In3Ca in #194, Hf-on-Ca substitution, site fraction 1/6
functional: HSE12s
DOS within ~0.4 eV of EF: 0.425 states/eV per atom

ordered ZrS0.5Se1.5 in #31, free-standing 2D crystal, 2L
functional: HSE06+D3
remark: doubtful
E_vac − E_VBM: 6.21 eV

Heusler AlCo2Ti, Ta-on-Ti substitution, site fraction 1/8
functional: PBEsol
DOS within ~0.4 eV of EF: 0.578 states/eV per atom
spin polarization near the Fermi level: 37.42 %
net spin magnetization integrated over the cell: 8.781 μ_B
maximum spin magnetic moment on a single atom: 0.637 μ_B

Y5Ge3 in #69, As-on-Ge substitution (9-fold site), site fraction 1/12
functional: r2SCAN
substitution energy E_sub: -0.94 eV